Simulation summary

Ru<sub>2</sub>LaSrO<sub>6</sub> in Pmn2<sub>1</sub>, (210) face
functional: r²SCAN
surface formation energy: 1.48 J m-2

CdRb<sub>2</sub>Ge in Cmcm, (110) face
functional: r²SCAN
surface formation energy: 0.28 J m-2

Bi<sub>2</sub>In<sub>2</sub>RbCs<sub>5</sub>As<sub>2</sub> in C2/m, (11-2) face
functional: r2SCAN+rVV10
remark: perhaps lowered by a distortion
surface formation energy: 0.25 J m-2

Cd<sub>3</sub>Pd<sub>2</sub>La in P6/mmm, (11-20) face
functional: GGA-PBEsol
surface formation energy: 0.96 J m-2

Sc<sub>4</sub>O<sub>5</sub>F<sub>2</sub> in I4cm, (101) face
functional: r²SCAN
surface formation energy: 1.17 J m-2

AgInSe<sub>2</sub>O<sub>8</sub> in C2/m, (112) face
functional: r²SCAN
surface formation energy: 0.38 J m-2

IrBi6O12(11-20) in R-3
functional: r²SCAN
surface formation energy: 0.30 J m-2

WLa<sub>2</sub>O<sub>6</sub> in P31c, (10-13) face
functional: r²SCAN
remark: perhaps lowered by a distortion
surface formation energy: 1.34 J m-2

Ti<sub>5</sub>Ca<sub>4</sub>N<sub>9</sub> in C2/m, (10-3) face
functional: r²SCAN
surface formation energy: 1.12 J m-2

Mo<sub>3</sub>B<sub>2</sub> in P4/mbm, (211) face
functional: r²SCAN
surface formation energy: 2.85 J m-2

NaGeN in P63mc, (11-23) surface
functional: r²SCAN
remark: may be polar
surface formation energy: 0.87 J m-2

HfSe<sub>2</sub> in R-3m, (0001) face
functional: r2SCAN+rVV10
surface formation energy: 0.14 J m-2

Zn2HfTiN4 in Pc, (102) surface
functional: GGA-PBEsol
remark: may be polar
surface formation energy: 1.30 J m-2

MgBeSi2C3 in P63/mmc, (10-10) surface
functional: r²SCAN
surface formation energy: 2.04 J m-2

Cs<sub>4</sub>RbSiBiAs<sub>2</sub> in P2<sub>1</sub>/m, (10-1) face
functional: r²SCAN
surface formation energy: 0.15 J m-2

Ni<sub>2</sub>La<sub>3</sub>B<sub>2</sub>N<sub>3</sub> in I4/mmm, (001) face, no spin
functional: r²SCAN
surface formation energy: 0.94 J m-2

CuZrHf in C2/m, (001) face
functional: r²SCAN
surface formation energy: 2.11 J m-2

ThCu2P2 in P-3m1, (10-12) surface
functional: r²SCAN
surface formation energy: 0.79 J m-2

Pd<sub>6</sub>HfSc in Fm-3m, (110) face
functional: r²SCAN
surface formation energy: 1.97 J m-2

Na3Zr4Se7 in C2/m, (311) surface
functional: r²SCAN
surface formation energy: 0.40 J m-2

Y<sub>3</sub>LaBaSi<sub>3</sub>O<sub>13</sub> in P2<sub>1</sub>, (10-1) face
functional: r²SCAN
remark: perhaps lowered by a distortion
surface formation energy: 1.15 J m-2

AlSbB<sub>2</sub>O<sub>6</sub> in R-3, (10-17) face
functional: r2SCAN+rVV10
surface formation energy: 0.63 J m-2

MgZnCl4 in P2/m, (113) surface
functional: r²SCAN
surface formation energy: 0.13 J m-2

Cu3Sn2Sb in P63/mmc, (10-10) surface
functional: r2SCAN+rVV10
surface formation energy: 0.91 J m-2

Nb<sub>3</sub>ScO<sub>6</sub> in P6<sub>3</sub>22, (11-20) face
functional: r²SCAN
surface formation energy: 1.88 J m-2

GaFe<sub>7</sub>Ba<sub>8</sub>Si<sub>4</sub>O<sub>28</sub> in P1, (-111) face
functional: r2SCAN+U
surface formation energy: 0.83 J m-2

LiCs<sub>2</sub>As<sub>7</sub> in R3m, (01-12) face
functional: r2SCAN+rVV10
surface formation energy: 0.19 J m-2

NbTa<sub>3</sub> in Pm-3n, (310) face
functional: r²SCAN
surface formation energy: 2.51 J m-2

gamma-AgMgSb, (110) face
functional: r²SCAN
surface formation energy: 0.46 J m-2

CaCuP3 in P212121, (001) surface
functional: r²SCAN
surface formation energy: 0.66 J m-2

Cu<sub>2</sub>YSi<sub>2</sub> in I4/mmm, (112) face
functional: r²SCAN
surface formation energy: 1.54 J m-2

Sc3AlTa4O16 in P-1, (110) surface
functional: r²SCAN
surface formation energy: 1.22 J m-2